COS (R3m), at 1 GPa
functional: rVV10
lowest Γ-point phonon frequency excluding acoustic modes (imaginary reported as negative): 126.0 cm^-1

Pt2CuAl4 intermetallic (I4/mmm)
functional: DFT-r2SCAN
calculated bandgap: 0.0 eV

ordered Ta0.625Nb0.375 (P4/mmm)
functional: DFT-r2SCAN
cell parameter a: 3.305 Å
length of lattice vector c: 13.23 Å
D_calc: 13.60 g/cc
mean nearest-neighbour (NN) spacing: 2.858 Å

CaZnSiGeN4 (I-4), +2% biaxial strain in the (001) plane
functional: DFT-HSE06
out-of-plane strain normal to (001): -3.663 %